Computed values

| Compound | Symmetry | Method | Remark | net magnetic moment μ [Bohr magnetons per atom] |
|---|---|---|---|---|
| rhombohedral Sr₈AgN₄ | R-3m | r²SCAN+rVV10 | - | 0.00 |
| ordered Sr$_{0.5}$Ca$_{0.5}$Si$_2$ | P-3m1 | r2SCAN | - | 0.00 |
| Ta$_3$Se | P4/nmm | r²SCAN+rVV10 | - | 0.00 |
| MgSb2Te4 | R-3m | r²SCAN+rVV10 | - | 0.00 |
| CaSnO$_3$ | I4/mcm | r2SCAN | - | 0.00 |
| Ca$_2$LaSnN | P4/mmm | HSE06 | - | 0.00 |
| La$_3$SbTe$_3$ | P2$_1$/m | r²SCAN+rVV10 | - | 0.00 |
| HfIrCu | Pnma | r2SCAN | - | 0.00 |
| Zr$_4$CoGa$_3$ | Pmm2 | r2SCAN | - | 0.00 |
| MgNiSiO$_4$ | Pnma | r²SCAN+U | - | 0.00 |
| Y$_4$InTe$_3$ | Cmmm | r²SCAN+rVV10 | - | 0.00 |
| BaPt2SnBi | P21/m | r2SCAN | - | 0.00 |
| Na$_8$Ag$_3$ | R-3m | r²SCAN+rVV10 | - | 0.00 |
| BaPb(BO$_3$)$_2$ | R-3 | r2SCAN | - | 0.00 |
| Bi$_6$OsO$_{12}$ | P-1 | r2SCAN | the magnetic order is undecided | 0.00 |
| CdSb$_2$O$_6$ | P-31m | HSE06 | - | 0.00 |
| cubic Mg$_2$Ge | - | HSE06 | - | 0.00 |
| Sr4Zr3TiO12 | P-1 | r²SCAN+rVV10 | - | 0.00 |
| WMn$_2$Ni$_9$ | P4/mmm | r2SCAN | - | 0.00 |
| Li$_2$HfWO$_6$ | R3 | PBEsol | - | 0.00 |
| Ba$_2$ZnO$_3$ | C2/c | r²SCAN0 | - | 0.00 |
| Ac$_2$ZnO$_2$ | I4/mmm | r2SCAN | - | 0.00 |
| Ga$_4$SnSb$_2$Se | I-4 | r2SCAN | - | 0.00 |
| Cs$_3$Ag$_3$As$_2$ | R-3m | r²SCAN+rVV10 | - | 0.00 |